Formula	System	Functional	F(adsorbate)-Ti(surface) bond distance [Å]	Height z (z = 0 at the top heavy atom of the adsorbate-free surface) [Å]
bare TiN (100) substrate	F atom (bonded to Ti of the surface) of adsorbed atomic F, θ = 0.86 nm⁻²	r2SCAN+rVV10	1.82	2.0